Computed values

According to LAK with a full core hole on r2SCAN geometries, an O atom (neighbours Zn at 1.92 Å (which has 4 O), Zn at 2.00 Å (4 O), In at 2.21 Å (5 O), In at 2.23 Å (6 O)) in a-InGaZnO<sub>4</sub> at a low density of 5.24 g/cm³ (defect-free, quenched sample 5, 1 eV broadening, energy scale calibrated to ZnO's measured peak) (remark: such values missed their lab check; a learned potential made the glass) has an O K-edge absorption onset at a cross section of 0.25 Mb of 532.17 eV, an intensity-weighted mean energy of the O K-edge absorption (528–548 eV) of 538.48 eV, an O K-edge NEXAFS peak position (1st of 2) of 533.9 eV and an O K-edge NEXAFS peak energy (2nd peak out of 2) of 538.7 eV.